First-principles data

Task: estimate the r2SCAN meta-GGA result for FeCo5Ga4 (No. 166).
Answer: incompressibility 189 GPa

Task: estimate the r2SCAN+rVV10 result for Li2IrSn (No. 216).
Answer: incompressibility 105 GPa